[HISS] FePO4 (ferric phosphate) (I41/a, No. 88), at 6 GPa: total magnetic moment per atom = 0.8 μB per atom